Computed values

DFT-PBEsol predicts that a (100)-oriented surface of Ag₄TiS₄ [I4̄2m] (5.9 Å slab) has a surface energy of 0.48 J/m2.